Task: estimate the r²SCAN+rVV10 result for Li/1T-ZrS₂ monolayer with one upper-face S monovacancy (one Li atom, no substrate) (remark: not checked against measurements).
Answer: through-layer migration barrier for an atom landing on the upper face, relative to its landing site 2.21 eV and penetration barrier from below, relative to the landing site 2.12 eV

Q: What does ωB97M-V//ωB97X-D3(BJ) give for gaseous RuCp(allyl) (name: (allyl)(cyclopentadienyl)ruthenium) (remark: not checked against measurements)?
A: The vertical ionization potential is 6.96 eV, the IP_ad is 6.71 eV, the vertical electron affinity is 0.21 eV, the adiabatic electron affinity EA_ad is 0.64 eV and the VDE (anion) is 0.98 eV.

Task: estimate the PBEsol result for an interstitial B atom at the Ru(0001)/CoSi₂(111) coincidence interface with Si termination on the CoSi₂ side (one impurity atom per 0.86 nm², near-coincidence match of 7:13 surface cells, in-plane rotation 5.2°, misfit accommodated by straining the ruthenium 2% and 2%) (remark: the same calculation in r2SCAN missed its lab check; an idealized interface, with no sites tried inside the Ru; the conductor would break within itself first).
Answer: solute-induced change in the work of separation per solute atom in the Rice-Wang model, solute on the CoSi₂ side after fracture (negative = embrittling) 0.80 eV

Task: estimate the PBE0-D3(BJ)//ωB97X-D3(BJ) result for the reaction CHF₂OCH₃(g) + e⁻ → CHF₂OCH₂(g) + H⁻(g) (parent molecule: difluoromethyl methyl ether) (remark: not checked against measurements).
Answer: thermochemical reaction threshold ΔE(0 K) 3.50 eV

Q: What does LAK on r²SCAN geometries give for a Zn atom (bonded to 4 O; to 5 O without the defect; 2.71 Å from the defect) at interstitial H (charge -1; as a hydroxyl; nearest metals Ga at 2.4 Å, In at 2.4 Å, Zn at 2.5 Å, Zn at 2.7 Å and In at 3.1 Å) in amorphous InGaZnO_x (In/Ga/Zn molar ratio 2/2/1) (remark: such values missed their lab check; a learned potential made the glass; metals trap two of the electrons, and in HSE06 such forms are almost never as stable as charge +1; includes a lasting rearrangement of the glass)?
A: The ⁶⁷Zn quadrupolar coupling constant C_Q is 17.3 MHz.

Task: estimate the r²SCAN+rVV10 result for H-passivated Si(111) (one H per top Si atom) in which 2.6 H/nm² have been swapped for Cl (cell area 1.15 nm²) (remark: from a provisional projection).
Answer: mean ICOHP per Cl-Si bond, added Cl with 1 Si neighbors -6.81 eV and average covalent bond order ICOBI between Cl and Si for newly added Cl bonded to 1 Si 0.86

Q: What does r2SCAN give for slip by 1/2[1-11] on (110) in IrAl (Pm3̄m)?
A: The magnitude of the slip vector is 2.593 angstrom.

Task: estimate the LAK on r²SCAN geometries result for an O atom (bonded to 2 In and 1 Ga; 2.51 Å from the defect) at an O vacancy (charge +2; the missing O was bonded to 1 In and 2 Ga; nearest metals In at 2.1 Å, Ga at 2.6 Å, Ga at 2.7 Å, Zn at 3.2 Å and In at 3.3 Å) in amorphous In-Ga-Zn oxide (In:Ga:Zn = 2:1:1) (remark: such values missed their lab check; a learned potential made the glass; the sign means little, as η is near 1).
Answer: ¹⁷O NMR quadrupolar coupling parameter C_Q 4.65 MHz